{"formula": "amorphous InGaZnO4 generated with a cooling rate of 270 K/ps", "case": "O atom (bonded to 2 In, 1 Ga and 1 Zn; 3.57 Å from the defect) at an O vacancy (charge +2; the missing O was bonded to 2 In and 1 Zn; nearest metals Zn at 2.0 Å, In at 2.5 Å, In at 2.6 Å, Zn at 2.8 Å and Zn at 3.0 Å)", "xc": "r2SCAN meta-GGA", "remark": "not checked against measurements; a learned potential made the glass; includes a lasting rearrangement of the glass; without the cell's charged background, about 0.2 eV higher per unit of positive charge; with the core hole its sign may differ", "initial-state O 1s core-level shift (CLS) from the mean O binding energy in the defect-free film [eV]": 0.44, "defect-induced initial-state shift in the O 1s binding energy of the same atom [eV]": 0.09}